DFT results

Crystal & Symmetry & Theory & Result \\
\hline
orthorhombic CaZn10In & Pmmm, orthorhombic & r2SCAN & minimum Zn–Zn interatomic distance 2.53 Å; minimum Zn–In interatomic distance 2.89 Å; minimum Ca–Zn interatomic distance 3.12 Å \\
rhombohedral La2CCl & R-3m, rhombohedral & r2SCAN & minimum La–C interatomic distance 2.65 Å; minimum La–Cl interatomic distance 3.16 Å \\
rhombohedral Au3InGa7 & R-3c, rhombohedral & r2SCAN & minimum Au–Ga interatomic distance 2.60 Å; minimum In–Ga interatomic distance 3.25 Å \\
trigonal Pu3BrCl7 & P3m1, trigonal & r2SCAN+rVV10 & minimum Pu–Cl interatomic distance 2.75 Å; minimum Pu–Br interatomic distance 2.97 Å \\
monoclinic Sr4BiI5 & C2/m, monoclinic & r2SCAN+rVV10 & minimum Sr–Bi interatomic distance 3.27 Å; minimum Sr–I interatomic distance 3.28 Å \\
tetragonal Co2ZrGe4O12 & P4/nbm, tetragonal & r2SCAN+U & minimum Ge–O interatomic distance 1.74 Å; minimum Co–O interatomic distance 2.06 Å; minimum Zr–O interatomic distance 2.20 Å \\
monoclinic Cs3CeTh2Se6 & C2/m, monoclinic & r2SCAN+rVV10 & minimum Th–Se interatomic distance 2.96 Å; minimum Ce–Se interatomic distance 3.02 Å; minimum Cs–Se interatomic distance 3.53 Å \\
MgInSn3 & Ama2 & r2SCAN & minimum In–Sn interatomic distance 2.88 Å; minimum Sn–Sn interatomic distance 2.91 Å; minimum Mg–Sn interatomic distance 2.93 Å \\
orthorhombic MgZr2Rh2 & Immm, orthorhombic & r2SCAN & minimum Rh–Rh interatomic distance 2.64 Å; minimum Mg–Rh interatomic distance 2.65 Å; minimum Zr–Rh interatomic distance 2.68 Å \\
trigonal K2AlF6 & P-3m1, trigonal & r2SCAN & minimum Al–F interatomic distance 1.80 Å; minimum K–F interatomic distance 2.79 Å \\
tetragonal Ta2MnNi9 & P4/mmm, tetragonal & r2SCAN & minimum Ta–Ni interatomic distance 2.50 Å; minimum Ni–Ni interatomic distance 2.54 Å; minimum Mn–Ni interatomic distance 2.55 Å \\
orthorhombic Ga2CrNpO8 & Cmmm, orthorhombic & r2SCAN & minimum Cr–O interatomic distance 1.88 Å; minimum Ga–O interatomic distance 1.96 Å; minimum Np–O interatomic distance 2.02 Å \\
YPd3Ga2 & P6/mmm & r2SCAN & minimum Pd–Ga interatomic distance 2.54 Å; minimum Y–Ga interatomic distance 3.19 Å \\
monoclinic CaMgAmNbO6 & Pc, monoclinic & r2SCAN & minimum Nb–O interatomic distance 1.97 Å; minimum Mg–O interatomic distance 2.06 Å; minimum Am–O interatomic distance 2.31 Å; minimum Ca–O interatomic distance 2.35 Å \\
tetragonal CsRb2CoCl5 & I4/mcm, tetragonal & r2SCAN+U+rVV10 & minimum Co–Cl interatomic distance 2.27 Å; minimum Rb–Cl interatomic distance 3.24 Å; minimum Cs–Cl interatomic distance 3.56 Å \\
tetragonal YZrCu4Si4 & P4/mmm, tetragonal & r2SCAN & minimum Si–Si interatomic distance 2.29 Å; minimum Cu–Si interatomic distance 2.33 Å; minimum Zr–Si interatomic distance 2.96 Å; minimum Y–Si interatomic distance 2.98 Å \\
monoclinic Na3GaS3 & P21/c, monoclinic & r2SCAN & minimum Ga–S interatomic distance 2.22 Å; minimum Na–S interatomic distance 2.75 Å \\
monoclinic Li7SbAs4 & C2/c, monoclinic & r2SCAN & minimum Sb–As interatomic distance 2.59 Å; minimum Li–As interatomic distance 2.61 Å \\
rhombohedral titanium(III) sulfide & R-3c, rhombohedral & r2SCAN & minimum Ti–S interatomic distance 2.44 Å \\
tetragonal ordered Ba0.8Sr0.2Cl2 & I4/m, tetragonal & r2SCAN+rVV10 & minimum Sr–Cl interatomic distance 3.05 Å; minimum Ba–Cl interatomic distance 3.14 Å \\
monoclinic LaTiOSe2 & C2/m, monoclinic & r2SCAN & minimum Ti–O interatomic distance 1.96 Å; minimum La–O interatomic distance 2.45 Å; minimum Ti–Se interatomic distance 2.60 Å \\
orthorhombic YCu6Al6 & Immm, orthorhombic & r2SCAN & minimum Cu–Cu interatomic distance 2.50 Å; minimum Cu–Al interatomic distance 2.51 Å; minimum Al–Al interatomic distance 2.62 Å; minimum Y–Al interatomic distance 2.96 Å \\
monoclinic ordered SrI1.5Cl0.5 & C2/m, monoclinic & r2SCAN+rVV10 & minimum Sr–Cl interatomic distance 2.96 Å; minimum Sr–I interatomic distance 3.26 Å \\
cubic cesium hexafluorocobaltate(IV) & Fm-3m, cubic & r2SCAN+U & minimum Co–F interatomic distance 1.79 Å; minimum Cs–F interatomic distance 3.18 Å \\
triclinic magnesium manganite & P1, triclinic & r2SCAN+U & minimum Mn–O interatomic distance 1.85 Å; minimum Mg–O interatomic distance 1.96 Å \\
monoclinic TiTa4W & C2/m, monoclinic & r2SCAN & minimum Ta–W interatomic distance 2.73 Å; minimum Ti–W interatomic distance 2.83 Å \\
La6Ge2VS14 & P3 & r2SCAN & minimum Ge–S interatomic distance 2.18 Å; minimum V–S interatomic distance 2.57 Å; minimum La–S interatomic distance 2.85 Å \\
trigonal LaPtSb & P3m1, trigonal & r2SCAN+rVV10 & minimum Pt–Sb interatomic distance 2.64 Å; minimum La–Pt interatomic distance 3.27 Å \\
hexagonal YPt2Al & P63/mmc, hexagonal & r2SCAN & minimum Pt–Al interatomic distance 2.60 Å; minimum Y–Pt interatomic distance 2.94 Å \\
monoclinic Tl2CeP2S7 & P21/c, monoclinic & r2SCAN+rVV10 & minimum P–S interatomic distance 2.01 Å; minimum Ce–S interatomic distance 2.89 Å; minimum Tl–S interatomic distance 3.14 Å \\
La2ZnIn8 & P4/mmm & r2SCAN & minimum Zn–In interatomic distance 2.86 Å; minimum In–In interatomic distance 3.04 Å; minimum La–In interatomic distance 3.32 Å \\
V4Mo2Ru3 & P-3m1 & r2SCAN & minimum V–Ru interatomic distance 2.45 Å; minimum V–V interatomic distance 2.53 Å; minimum V–Mo interatomic distance 2.62 Å \\